Computed values

Compound & Symmetry & Case & Method & Result \\
\hline
monoclinic ordered GaP0.4As0.4Sb0.2 & Cm & ε_biax = +2% in the (001) plane & PBEsol & first-shell P bond distance (max.) 2.420 angstrom; lattice strain Δd/d_0 of the (001) planes -1.428 % \\
magnesium dibromide & - & free-standing 2D crystal & MS2 & ionization energy 7.7 eV \\
L12-ordered AgAu3 & - & - & optB88-vdW & computed energy band gap 0.0 eV \\
InAlSb2 & I-42d & +3% biaxial strain in the (001) plane, other dimensions held & PET-MAD-S 1.6+D3(BJ) (machine-learned potential) & frequency of the lowest Γ-point optical mode (negative values denote imaginary frequencies) 51.41 cm⁻¹ \\